Simulation summary

LAK on r²SCAN geometries run on amorphous InGaZnO4, O atom (bonded to 1 In and 3 Ga at 1.87 to 2.21 Å), defect-free, quenched sample 4 (remark: such values missed their lab check; a learned potential made the glass) finished: quadrupole coupling C_Q of ¹⁷O = 1.96 MHz